Within r²SCAN, a (100)-oriented surface of La2Pd2Te in P4/mbm, No. 127 (3.9 Å thick layer) is found to have a work function of 3.4 eV.
Within PBEsol, the Ga_Zn defect in ZnInSn in F-43m, No. 216 (1 out of 8) is found to have a density of states within about 0.4 eV of the Fermi level of 0.452 states/eV per atom.
ordered Ag2CuAl3.5In0.5 in Cm, No. 8 (intermediate defect pair) was studied in PBEsol, where its density of states within about 0.4 eV of the Fermi level equals 0.349 states/eV per atom and its interaction energy of the pair (negative for attraction) equals 0.027 eV.
Mo3Ru2Ni in P-6m2, No. 187 was studied in MS-B86bl, where its density of states within about 0.4 eV of the Fermi level equals 0.878 states/eV per atom.
InMnF3 in Ama2 was studied in HSE06 (remark: not the ground state), where its net magnetic moment equals 1.0 μB/atom.
The neutral P_Sb defect (site 1 of 3) in ordered GaP0.125As0.5Sb0.375 in R3m, No. 160 (supercell size: 48 atoms) was studied in HSE06, where its theoretical gap between filled and empty levels equals 0.088 eV.
Y substituting for Ba in Ba6Pt2Au in P-31m (1 in 18) was studied in r2SCAN+SOC, where its density of states within about 0.4 eV of the Fermi level equals 0.701 states/eV per atom.
Within HSE06, a (010)-oriented surface of Pt5NiGeSi2 in Amm2, No. 38 (5.8 Å thick layer) (remark: doubtful: it includes the strain energy of another functional's geometry) is found to have a surface energy of 1.8 J/m2.
Within r2SCAN+SOC, the Li_Mg defect in MgW2O6 in Pmn2_1, No. 31 (1 out of 4) is found to have a density of states within about 0.4 eV of the Fermi level of 0.288 states/eV per atom.
Within PBEsol, a (101)-oriented surface of V2MnRu3 in P4/mmm, No. 123 (8.5 Å thick layer) (remark: not the ground state) is found to have a surface energy of 3.0 J/m2.
Au substituting for Zn in chalcopyrite ZnSiAs2 in I-42d (1 in 16) was studied in r2SCAN+SOC (remark: doubtful: it includes the strain energy of another functional's geometry), where its substitution energy equals 1.5 eV.
The (11-20) surface of Ru2RhCoAl4 in R3m (10.4 Å film) was studied in HSE06 (remark: doubtful: it includes the strain energy of another functional's geometry), where its surface energy equals 2.6 J/m2.